Computed values

orthorhombic Ag3Al2Ga in Pmmn | r²SCAN | width of hyperbolic range 0.00 eV | mean interband ε2 from 800 to 2500 nm 55
Mg5RhCu4 in P4/mmm | r²SCAN | width of hyperbolic range 0.00 eV | mean interband ε2 from 800 to 2500 nm 43
Ba2Au4InGe3 in P-4m2 | r²SCAN | width of hyperbolic range 0.00 eV | mean interband ε2 from 800 to 2500 nm 29
CrB-type VB in Cmcm | r²SCAN | width of hyperbolic range 0.00 eV | mean interband ε2 from 800 to 2500 nm 41
tetragonal CuLa5 in P4/mmm | r²SCAN | width of hyperbolic range 0.00 eV | mean interband ε2 from 800 to 2500 nm 47
tetragonal AuGaNi2 in P4/mmm | r²SCAN | width of hyperbolic range 0.00 eV | mean interband ε2 from 800 to 2500 nm 58
trigonal S3Zr2 in P-31c | r²SCAN | width of hyperbolic range 0.16 eV | mean interband ε2 from 800 to 2500 nm 18
rhombohedral Ba2MgRh in R3m | r2SCAN+rVV10 | width of hyperbolic range 0.00 eV | mean interband ε2 from 800 to 2500 nm 22
YZr5N4 in C2/m | r²SCAN | width of hyperbolic range 0.00 eV | mean interband ε2 from 800 to 2500 nm 26
orthorhombic In2Sn6Sr in Cmmm | r²SCAN | width of hyperbolic range 0.00 eV | mean interband ε2 from 800 to 2500 nm 86
Fe5Ge in Cmmm | r²SCAN | width of hyperbolic range 0.00 eV | mean interband ε2 from 800 to 2500 nm 39
tetragonal GeNi2Sc5 in I4/mcm | r²SCAN | width of hyperbolic range 0.00 eV | mean interband ε2 from 800 to 2500 nm 37
orthorhombic Mo4NbTa in Cmmm | r²SCAN | width of hyperbolic range 0.00 eV | mean interband ε2 from 800 to 2500 nm 39
tetragonal Ni5Sc4Y in P4/mmm | r²SCAN | width of hyperbolic range 0.00 eV | mean interband ε2 from 800 to 2500 nm 21
orthorhombic Pd2ScY3 in Immm | r²SCAN | width of hyperbolic range 0.00 eV | mean interband ε2 from 800 to 2500 nm 29
tetragonal Co2Zn in I4/mmm | r²SCAN | width of hyperbolic range 0.00 eV | mean interband ε2 from 800 to 2500 nm 18